Computed values

According to DFT (PBEsol), GaPd8Ni2 (C2/m, monoclinic) has a cell volume per atom of 14 Å³/atom.
At the DFT (PBEsol) level, In3MgRh (Pm-3m, cubic) shows a frequency of the lowest Γ-point optical mode (negative values denote imaginary frequencies) of 34.20 cm⁻¹.
According to DFT (r2SCAN), Sr4Au4AsPBi2 (P3m1, trigonal) has a cell volume per atom of 27 Å³/atom.
According to DFT (PBEsol), Co4KRbTe4 (C2/m, monoclinic) (FM) (remark: doubtful) has an E_f of -0.3 eV/atom.
At the MACE-MPA-0 (machine-learned potential) level, Mn8MoW3 (P3m1, trigonal) shows a modulus of rigidity (Hill average) of 92.80 GPa, a Hill-averaged Young's modulus of 244.0 GPa, a C11 of 343.6 GPa, a C12 of 154.6 GPa, a C13 of 158.2 GPa and a C33 of 347.1 GPa.
At the MGGAC level, SnAg2PbS4 (I222, orthorhombic) (remark: doubtful) shows a me* of 0.44 m_e.
At the GW (G0W0@r2SCAN) level, beta-SnS (Cmcm, orthorhombic) (-1% (010) biaxial strain) shows a calculated bandgap energy of 0.5 eV. Measurements on unstrained SnS (orthorhombic, Pnma) find a band gap of 1.08 eV (single crystal, 300 K, indirect, optical absorption).
According to DFT (r2SCAN), Au3LiNaKP2 (R3m, rhombohedral) has an E_f of -0.5 eV/atom.